First-principles data

Crystal	Space group	System	Method	Remark	Substitution energy [eV]
2H-WSe2	-	point defect Ni_W, site fraction 1/18	r2SCAN+D3(BJ)	-	3.61
InSb-IV	Cmcm	point defect Hf_In (site 1 of 2), site fraction 1/12	HSE06	-	-0.12
PbMn2O6	P-31m	point defect Al_Mn, site fraction 1/6	r2SCAN	not the ground state	-1.43
rock-salt ZrC	Fm-3m	Nb substituting for Zr, 1 in 16	PET-OMat-S (machine-learned potential)	-	0.54